Calculations on the reaction Rh(Cp)* → Rh(cyclo[CCHCHCHCH])* + H* on Rh(111) with harmonic transition-state theory on RPBE//rev-vdW-DF2 (remark: an adsorbate's ring lies on the surface, and has nearly left its metal) yield a log10 of the backward rate constant in s⁻¹ (300 °C, per site at unit coverages) of 6.9.
Calculations on oxygen loss from adsorbed O3 (O3* → O2* + O*) on the Ru(0001) slab carrying 1.9 preadsorbed C5H4Me groups per nm² (in-plane cell area 1.59 nm²) with harmonic transition-state theory on optB88-vdW//rev-vdW-DF2 (remark: the same calculation in rev-vdW-DF2 missed its lab check on clean surfaces' barriers; an adsorbed state may be short-lived; no saddle, as the path falls straight to the products; may be too fast, as any rise to the separated fragments isn't counted; a reactant or product has no intact minimum) yield a log10 of the backward rate constant in s⁻¹ (300 °C, per site at unit coverages) of -11.5.
With harmonic transition-state theory on RPBE//rev-vdW-DF2, we obtain for the reaction Ir(EtCp)(cod)* + O* → Ir(cyclo[CCH2CH2CHCHCH2CH2CH])(EtCp)* + OH* on Ir(111) (cod: 1,5-cyclooctadiene) (remark: an adsorbate's ring lies on the surface, and has nearly left its metal; a lower path, on which other bonds change too, may exist) a log10 of the backward rate constant in s⁻¹ (300 °C, per site at unit coverages) of -4.2.